Computed values

When HfIr2Y (P4/mmm) is calculated with PBEsol, the volume is 18.3 Å³/atom. We ran GAM on AuHfTa (P4/nmm) and found that its volume is 19.3 Å³/atom. When ordered BaHf0.5Zr0.5O3 (P4/mmm) (under biaxial strain of -2.4% in the (001) plane) is calculated with PBEsol, the volume is 14.0 Å³/atom. We ran vdW-DF2 on ordered MgS0.6Se0.4 (Cm) and found that its volume is 25.1 Å³/atom.